Simulation summary

At the revPBE+D3 level, Eu9MgB20O41S2 (space group P63/m) shows a cell parameter a of 8.296 angstrom and a lattice constant c of 25.109 angstrom.

Experiment gives La5Ge3 (P63/mcm) a = 8.96, c = 6.8 Å (hexagonal). According to vdW-DF3-opt2, La<sub>5</sub>Ge<sub>3</sub> (space group P6<sub>3</sub>/mcm) has a cell parameter a of 8.964 angstrom and a lattice constant c of 6.817 angstrom.